## W2Sn2SeTe7 (space group P3m1, No. 156)
rev-vdW-DF2 results
formation energy: 0.0 eV per atom

## TiNbRu4Al2 (space group Pmm2)
DFT (LDA) results
remark: doubtful: it includes the strain energy of another functional's geometry
formation energy: -0.4 eV per atom

## trigonal GeSb4Te7
DFT (LDA) results
formation energy: -0.1 eV per atom
experiment: formation enthalpy = -135.32 kJ/mol (layered tetradymite-like, 298 K, silver-saturated, extrapolated from 455-505 K, EMF of galvanic cells)

## MgZnTe2 (space group R3m, No. 160)
DFT (PBEsol) results
formation energy: -0.6 eV per atom

## quaternary Heusler VMnCoAl (space group F-43m, No. 216)
DFT (PBE) results
formation energy: -0.4 eV per atom

## YLuSi2O7 (space group C2, No. 5)
DFT (PBE) results
formation energy: -3.2 eV per atom

## ZnGeTe2 (space group P4/mmm, No. 123)
DFT (PBEsol) results
formation energy: -0.1 eV per atom

## La2FeAlO6 (space group P4/mmm, No. 123)
DFT (r2SCAN) results
remark: doubtful: it includes the strain energy of another functional's geometry
formation energy: -3.2 eV per atom

## NaCl
PET-OMat-S+D3(BJ) (machine-learned potential) results
formation energy: -2.1 eV per atom
experiment: formation enthalpy = -411.15 kJ/mol, or -2.1306 eV/atom (298.15 K)

## Hf2ZrSnS8 (space group I-42m, No. 121)
DFT (r2SCAN) results
formation energy: -1.3 eV per atom

## VCo2Si (space group Fm-3m, No. 225)
DFT (LDA) results
remark: doubtful: it includes the strain energy of another functional's geometry
formation energy: -0.5 eV per atom

## Sr2HfRuO6 (space group P4/mmm, No. 123)
DFT (PBE) results
formation energy: -2.6 eV per atom

## InGa3Se3S (space group P3m1)
vdW-DF results
remark: doubtful: it includes the strain energy of another functional's geometry
formation energy: -0.6 eV per atom

## GeBiSb3Te7 (space group P3m1)
DFT (PBE) results
remark: doubtful: it includes the strain energy of another functional's geometry
formation energy: -0.1 eV per atom

## W3TeO12 (space group Pmm2)
DFT (PBEsol) results
formation energy: -1.8 eV per atom

## AuZnGa (space group F-43m, No. 216)
DFT (LDA) results
formation energy: -0.2 eV per atom

## IrCoAl2 (space group I4/mmm, No. 139)
DFT (PBEsol) results
formation energy: -0.8 eV per atom

## HfS2 (space group I41/amd, No. 141)
DFT (PBE) results
formation energy: -1.5 eV per atom

## CrWFe2Ga4Ge4 (space group I-42m, No. 121)
DFT (PBE) results
remark: doubtful: it includes the strain energy of another functional's geometry
formation energy: 0.0 eV per atom

## HgS (space group P63mc, No. 186), P63mc starting geometry (form 2)
r²SCAN+D3(BJ) results
formation energy: -0.2 eV per atom
experiment: HgS (red, P3121): formation enthalpy = -13.9 kcal/mol (298 K)

## Ta2WN3 (space group P3, No. 143)
DFT (PBEsol) results
formation energy: -1.0 eV per atom

## Ge5SeTe4 (space group I4/mmm, No. 139)
DFT (r2SCAN) results
formation energy: 0.0 eV per atom

## CoNiGeSi (space group Pmn21, No. 31)
vdW-DF2 results
remark: doubtful: it includes the strain energy of another functional's geometry
formation energy: 0.0 eV per atom

## W2MoVS8 (space group Pmm2, No. 25)
PBE+D3(BJ) results
formation energy: -1.0 eV per atom